{"formula": "PtPd₂Ag₆", "sg": "C2/m", "case": "(100) surface plane, slab thickness = 12.7 Å", "xc": "GGA-PBEsol", "density of states within about 0.2 eV of the Fermi energy [states/eV per atom]": 0.330}
{"formula": "La₅Ag₄Al", "sg": "P4/mmm", "xc": "HSE", "density of states within about 0.2 eV of the Fermi energy [states/eV per atom]": 0.640}
{"formula": "SrMgLaIn", "sg": "F4̄3m", "case": "(110) surface plane, slab thickness = 11.2 Å", "xc": "HSE", "density of states within about 0.2 eV of the Fermi energy [states/eV per atom]": 0.689}
{"formula": "ScZrSi", "sg": "P4/nmm", "case": "(100) surface plane, slab thickness = 8.0 Å", "xc": "GGA-PBEsol", "density of states within about 0.2 eV of the Fermi energy [states/eV per atom]": 1.001}
{"formula": "MgLaPd2Ge2", "sg": "P-3m1", "case": "(10-10) surface, 3.7 Å film", "xc": "r²SCAN", "density of states within about 0.2 eV of the Fermi energy [states/eV per atom]": 0.572}
{"formula": "Sc₅Ir₄Pd", "sg": "P4/mmm", "case": "(110) surface plane, slab thickness = 8.9 Å", "xc": "LDA", "remark": "doubtful", "density of states within about 0.2 eV of the Fermi energy [states/eV per atom]": 0.623}
{"formula": "Rh₂Pt", "sg": "I4/mmm", "case": "(100) surface plane, slab thickness = 8.1 Å", "xc": "GGA-PBEsol", "density of states within about 0.2 eV of the Fermi energy [states/eV per atom]": 1.826}
{"formula": "Cu₂Si", "sg": "P6̄2m", "case": "(101̄0) surface plane, slab thickness = 21.9 Å", "xc": "r²SCAN", "density of states within about 0.2 eV of the Fermi energy [states/eV per atom]": 0.253}